[DFT (PBEsol)] cinnabar-type cadmium telluride: calculated gap between filled and empty levels = 0.000 eV
[HSE06@PBE] SnSiO4 (Cmmm), (010) surface plane, 13.0-Å-thick slab: ionization energy = 8.62 eV
[DFT-LDA] Si3C2Ge (C2221), (110) surface plane, 9.1-Å-thick slab (remark: doubtful: it includes the strain energy of another functional's geometry): surface energy = 1.57 J/m2
[DFT-LDA] TaNbP2 (Imm2), (010) surface, 8.4 Å film: work function = 4.66 eV
[DFT (PBEsol)] Fe3Ni2 (C2/m), (100) surface plane, 17.4-Å-thick slab: density of states within about 0.2 eV of the Fermi level = 1.042 states/eV per atom, spin polarisation near the Fermi level = -68.29 %, largest spin moment on one atom = 2.756 μB
[DFT (PBEsol)] KLaSiS4 (P21/m), chlorine replacing sulfur (site 3 of 3), 12.5% Cl-doped: calculated widest gap near the Fermi level = 1.094 eV, calculated gap between filled and empty levels = 0.149 eV
[DFT (PBEsol)] WIrO4 (Cmmm): volume = 10.9 Å³/atom
[DFT (PBEsol)] Pt3Al (P4/mbm), Ni substituting for Pt (site 1 of 3), 1 in 24: lattice constant a = 5.416 Å, lattice constant c = 7.858 Å, mean distance from the doped site to its 12 nearest neighbours = 2.674 Å, change in volume per atom = -0.969 %
[DFT (PBE)] TeSe (P4/mmm), (001) surface, 9.4 Å film: surface energy = 0.10 J/m2
[optB88-vdW] Th2AlH4 (I4/mcm): density of states within about 0.4 eV of the Fermi level = 0.294 states/eV per atom
[WC] Cs2AgInBrCl5 (I4mm): mean electron mass = 0.23 m_e
[DFT (PBEsol)] Fe4Ni (Fmmm), (010) surface plane, 8.0-Å-thick slab (remark: doubtful: it includes the strain energy of another functional's geometry): surface energy = 2.93 J/m2
[DFT (PBEsol)] corundum-type In2O3 (R-3c), Mo substituting for In, 1 in 16: substitution energy = 0.83 eV
[DFT (PBE)] Ge3Si (Cm): calculated widest gap near the Fermi level = 0.284 eV, calculated gap between filled and empty levels = 0.284 eV
[DFT (PBEsol)] IrPtO4 (Cmmm), nitrogen replacing oxygen (next to 1 Ir and 2 Pt), 1/16 substitution: substitution energy = 1.74 eV
[DFT (PBEsol)] Ni2GeSi (Pmn21), (100) surface plane, 8.4-Å-thick slab: density of states within about 0.2 eV of the Fermi level = 0.441 states/eV per atom
[DFT (PBE)] gallium(II) sulfide (GaS), 2D sheet: calculated band gap = 2.57 eV
[optB88-vdW] NbMoSe3Te (P3m1): density of states within about 0.4 eV of the Fermi level = 0.462 states/eV per atom
[DFT-LDA] TaNb4N5 (Amm2), F substituting for N (site 3 of 5), 20% F: density of states within about 0.4 eV of the Fermi level = 0.319 states/eV per atom
[r2SCAN+rVV10] lithium chromate (Li2CrO4) (Cmcm), neutral oxygen vacancy (2-fold site), calculated in a cell of 28 atoms: net spin moment of the cell = 2 μB, largest spin moment on one atom = 1.119 μB
[RPBE] ScInO3 (R-3), (0001) surface plane, 4.7-Å-thick slab: electron affinity = 2.67 eV
[DFT (PBEsol)] Pd3Cu (I4/mmm), (100) surface plane, 5.7-Å-thick slab: surface energy = 1.90 J/m2
[r2SCAN meta-GGA] Ga8TeSe3S4, 2D sheet (remark: doubtful): ionization energy = 5.90 eV
[DFT (PBEsol)] stannite copper cadmium tin selenide (I-42m), gallium replacing tin, 1/4 substitution: substitution energy = -0.48 eV